The (10-12) surface of Ba3Y4O9 (space group P6322) was studied in r2SCAN meta-GGA, where its surface energy equals 1.0 J/m2.
The (110) surface plane of La1 Lu1 O5 S2 Ti2 (space group I4mm) was studied in r2SCAN meta-GGA, where its surface energy equals 0.9 J/m2.
The (20-21) surface of Ga2Al7As9 (space group P63cm) was studied in r2SCAN+rVV10 (remark: may be polar), where its surface energy equals 1.1 J/m2.
The (100) surface plane of Fe2 S4 Si1 (space group P-42m) was studied in r2SCAN meta-GGA (remark: may be polar), where its surface energy equals 0.6 J/m2.
The (01-1) surface of Cs6Ta5ReOCl4F30 (space group P1) was studied in r2SCAN+rVV10 (remark: perhaps lowered by a distortion), where its surface energy equals 0.2 J/m2.
The (10-2) surface of CsTlZnSiTe4 (space group C2/c) was studied in r2SCAN meta-GGA, where its surface energy equals 0.1 J/m2.
Within r2SCAN+rVV10, the (111) surface plane of Bi3 Te1 Y2 (space group P4/nmm) is found to have a surface energy of 0.7 J/m2.
The (11-20) surface plane of Ba1 Zn5 (space group P6/mmm) was studied in r2SCAN meta-GGA, where its surface energy equals 0.6 J/m2.
The (110) surface plane of C1 N2 Zn1 (space group I-42d) was studied in r2SCAN+rVV10, where its surface energy equals 0.5 J/m2.
The (01-12) surface plane of B1 N1 Nb3 (space group R-3) was studied in r2SCAN meta-GGA, where its surface energy equals 2.4 J/m2.
Within r2SCAN meta-GGA, the (11-26) surface of ScTi2B6 (space group P6/mmm) is found to have a surface energy of 3.2 J/m2.
Within r2SCAN+U, the (11-21) surface plane of Mn2 O7 Sb2 (space group P31) (remark: may be polar) is found to have a surface energy of 1.2 J/m2.
Within r2SCAN meta-GGA, the (0001) surface plane of As1 Li6 Pd5 (space group P-62m) is found to have a surface energy of 0.8 J/m2.
Within r2SCAN meta-GGA, the (111) surface of VS2 (space group I-4m2) (remark: perhaps lowered by a distortion) is found to have a surface energy of 0.3 J/m2.
The (001) surface of Gd2Mn2Ni5Cu3 (space group P2/m) was studied in r2SCAN meta-GGA, where its surface energy equals 1.7 J/m2.
The (110) surface plane of Mo1 Nb1 (space group Pm-3m) was studied in r2SCAN meta-GGA, where its surface energy equals 2.8 J/m2.
Within r2SCAN+rVV10, the (11-24) surface plane of ordered Sr0.5Ca0.5AgAs (space group P-3m1) is found to have a surface energy of 0.9 J/m2.
Within r2SCAN+rVV10, the (10-11) surface plane of B1 F7 S1 (space group P63mc) is found to have a surface energy of 0.2 J/m2.
The (0001) surface plane of Cd2 Na1 S4 Y1 (space group P-3m1) was studied in r2SCAN meta-GGA (remark: may be polar), where its surface energy equals 1.1 J/m2.
Within r2SCAN meta-GGA, the (100) surface of Rb2Zn5Sb4 (space group Cmcm) is found to have a surface energy of 0.3 J/m2.
Within r2SCAN meta-GGA, the (331) surface of TlBa2NbO6 (space group Fm-3m) (remark: may be polar) is found to have a surface energy of 1.1 J/m2.
The (10-12) surface plane of Hf2 Li1 P6 Ta3 (space group P63/mcm) was studied in r2SCAN meta-GGA, where its surface energy equals 1.3 J/m2.
Within r2SCAN meta-GGA, the (0001) surface plane of N1 Sr2 (space group R-3m) is found to have a surface energy of 0.4 J/m2.
Within r2SCAN meta-GGA, the (111) surface plane of La3 N11 Si2 Ti4 (space group P4bm) is found to have a surface energy of 1.4 J/m2.
The (100) surface plane of Al1 Au1 In2 Li2 Pd2 Ti3 (space group I-4m2) was studied in r2SCAN meta-GGA, where its surface energy equals 1.7 J/m2.
Within r2SCAN meta-GGA, the (113) surface plane of Al7 Ti1 (space group P4/nmm) is found to have a surface energy of 1.2 J/m2.
The (0001) surface of AgZn7Al4 (space group P-3m1) was studied in r2SCAN meta-GGA, where its surface energy equals 0.9 J/m2.
Within r2SCAN meta-GGA, the (102) surface plane of Ac1 Ga1 O6 Sr1 Ti1 (space group P4/nmm) is found to have a surface energy of 1.3 J/m2.
Within r2SCAN meta-GGA, the (30-31) surface plane of Ba1 Mg3 Zn2 (space group P6/mmm) is found to have a surface energy of 0.7 J/m2.
Within r2SCAN meta-GGA, the (130) surface plane of As2 Cd1 S1 Si1 Zn1 (space group Cmc21) is found to have a surface energy of 0.5 J/m2.
The (0001) surface plane of Er1 Na1 O2 (space group R-3m) was studied in r2SCAN meta-GGA, where its surface energy equals 1.0 J/m2.
Within r2SCAN meta-GGA, the (111) surface of MnCoAs (space group F-43m) is found to have a surface energy of 1.5 J/m2.